Computed values

[r²SCAN] Ta5Os (Cmmm): ρ = 17.58 g/cm³, average nearest-neighbor distance = 2.788 Å, cell length a = 4.644 Å, unit-cell parameter b = 13.82 Å, cell length c = 3.223 Å, mean Os-site bond distance (CN = 8) = 2.792 Å